Calculated properties

Q: What does r²SCAN give for HfNb$_4$Ta [C2/m]?
A: The average volume of hafnium atoms by Bader partitioning is 17.0 Å3, the average volume of tantalum atoms by Bader partitioning is 20.1 Å3 and the average volume of niobium atoms by Bader partitioning is 18.7 Å3.

Q: What does r²SCAN give for Ge$_3$Rh$_2$Sc$_3$ [Cmcm]?
A: The average volume of scandium atoms by Bader partitioning is 11.6 Å3, the average volume of rhodium atoms by Bader partitioning is 21.5 Å3 and the average volume of germanium atoms by Bader partitioning is 20.8 Å3.

Q: What does r²SCAN give for Ga$_4$IrNi$_3$ [I4/mmm]?
A: The average volume of nickel atoms by Bader partitioning is 12.0 Å3, the average volume of iridium atoms by Bader partitioning is 18.8 Å3 and the average volume of gallium atoms by Bader partitioning is 11.4 Å3.

Task: estimate the r2SCAN+rVV10 result for RbSnBr2F [P21/m].
Answer: average volume of rubidium atoms by Bader partitioning 26.6 Å3, average volume of tin atoms by Bader partitioning 22.5 Å3, average volume of bromine atoms by Bader partitioning 37.6 Å3 and average volume of fluorine atoms by Bader partitioning 16.5 Å3

Task: estimate the r²SCAN result for GaPd$_8$Sb$_2$ [C2/m].
Answer: average volume of palladium atoms by Bader partitioning 16.7 Å3, average volume of gallium atoms by Bader partitioning 11.7 Å3 and average volume of antimony atoms by Bader partitioning 17.1 Å3

Q: What does r²SCAN give for Au$_2$BaZn$_6$ [P4/mmm]?
A: The average volume of barium atoms by Bader partitioning is 25.1 Å3, the average volume of gold atoms by Bader partitioning is 26.1 Å3 and the average volume of zinc atoms by Bader partitioning is 15.5 Å3.

Q: What does r²SCAN give for Ag$_8$AlIn$_2$ [C2/m]?
A: The average volume of silver atoms by Bader partitioning is 19.0 Å3, the average volume of indium atoms by Bader partitioning is 19.6 Å3 and the average volume of aluminum atoms by Bader partitioning is 12.3 Å3.

Task: estimate the r²SCAN result for Ge$_{10}$Rh$_4$Y$_5$ [P4/mbm].
Answer: average volume of yttrium atoms by Bader partitioning 15.5 Å3, average volume of rhodium atoms by Bader partitioning 20.2 Å3 and average volume of germanium atoms by Bader partitioning 20.4 Å3